First-principles data

compound	symmetry	functional	result
Nb4AuIn	Cmmm	r²SCAN	closest Au–In contact distance 2.84 Å; d_NN(Nb–Nb) 2.84 Å
Pt5ZnGa2	Cmmm, #65	r²SCAN	closest Pt–Zn contact distance 2.56 Å; closest Pt–Ga contact distance 2.67 Å
Sc5PdGa2	I4/mcm, #140	r²SCAN	d_NN(Ga–Ga) 2.49 Å; closest Sc–Ga contact distance 2.76 Å; closest Sc–Pd contact distance 2.94 Å
Sr3YAg4	P4/mmm	r²SCAN	d_NN(Ag–Ag) 3.09 Å; closest Y–Ag contact distance 3.11 Å; closest Sr–Ag contact distance 3.34 Å
Ti6IrSe2	P-62m, #189	r²SCAN	closest Ti–Ir contact distance 2.50 Å; closest Ti–Se contact distance 2.63 Å
Ga6Ge5	R-3c, #167	r²SCAN	d_NN(Ge–Ge) 2.45 Å; closest Ga–Ge contact distance 2.50 Å
GeNb4Se8	P63/mmc, #194	r²SCAN	closest Nb–Se contact distance 2.57 Å; closest Ge–Se contact distance 2.77 Å
CrI2F2	Cmmm, #65	r²SCAN+U+rVV10	closest Cr–F contact distance 1.96 Å; closest Cr–I contact distance 2.76 Å
Ag7Ga	Fm-3m, #225	r²SCAN	d_NN(Ag–Ag) 2.89 Å; closest Ag–Ga contact distance 2.89 Å
Cs2Cu3CrF12	R-3m, #166	r²SCAN+U	closest Cr–F contact distance 1.90 Å; closest Cu–F contact distance 1.91 Å; closest Cs–F contact distance 3.13 Å
CsAgThSe3	Cmcm, #63	r²SCAN+rVV10	closest Ag–Se contact distance 2.62 Å; closest Th–Se contact distance 2.93 Å; closest Cs–Se contact distance 3.58 Å
Sr2N2Cl	C2/c, #15	r²SCAN	d_NN(N–N) 1.32 Å; closest Sr–N contact distance 2.37 Å; closest Sr–Cl contact distance 3.06 Å
C20H31N8O11V3Zn2	P1, #1	r²SCAN+rVV10	closest O–H contact distance 0.98 Å; closest C–H contact distance 1.08 Å; closest C–N contact distance 1.32 Å; closest V–O contact distance 1.61 Å; closest Zn–O contact distance 1.89 Å
CaPd6Ag5	Immm, #71	r²SCAN	closest Pd–Ag contact distance 2.77 Å; closest Ca–Pd contact distance 2.86 Å
Na2HgIn2Cl6	C2/m, #12	r²SCAN+rVV10	closest In–Cl contact distance 2.45 Å; closest Na–Cl contact distance 2.74 Å; closest Hg–In contact distance 3.52 Å
Y5Co4Si10	P4/mbm, #127	r²SCAN	closest Co–Si contact distance 2.26 Å; closest Y–Si contact distance 2.81 Å